* diamond-cubic germanium in Fd-3m, lattice vacancy neighboring an interstitial F atom, at the measured lattice, charge -1, spin 1, about Cs symmetry, nucleus: Ge with 4 Ge at 2.45 to 2.47 Å, 4.17 Å from the atom with the most spin, mean of 2 alike: r²SCAN on HSE06 geometries (remark: the ground state is unsure; probably depends on the cell's size; the isotropic part lacks core polarization) ⁷³Ge Fermi contact hyperfine interaction -8.30 MHz, ⁷³Ge dipolar hyperfine constant T (A∥ = a_iso + 2T) -0.97 MHz